one-shot HSE06 on r²SCAN+rVV10 orbitals and geometries predicts that a free-standing (111) film of 5 cation layers cut from monoclinic (P21/c) Hf0.5Zr0.5O2 (Hf and Zr in alternate planes, with 4 × (O added as a peroxide) on each face per 49 Å² cell) (remark: not checked against measurements; the k-mesh can miss a band edge) has an ionisation energy (face with the higher vacuum level) of 8.12 eV, an ionisation energy (face with the lower vacuum level) of 7.98 eV, an electron affinity (face with the higher vacuum level) of 3.61 eV, an electron affinity (face with the lower vacuum level) of 3.47 eV and a theoretical band gap (counting any surface states) of 4.51 eV.
r²SCAN+rVV10 gives a free-standing (110) film of 4 cation layers cut from monoclinic (P21/c) ZrO2 (bare) (remark: the same calculation in HSE06 missed its lab check; the k-mesh can miss a band edge) an ionisation energy (from the bulk band edge, mean of both faces) of 6.16 eV.
r²SCAN+rVV10 predicts that a free-standing (001) film of 6 cation layers cut from non-polar orthorhombic (Pbcn) HfO2 (indexed on a 4.9 × 5.7 × 5.2 Å cell, bare) (remark: the same calculation in HSE06 missed its lab check; the k-mesh can miss a band edge) has an ionisation energy (from the bulk band edge, mean of both faces) of 7.68 eV.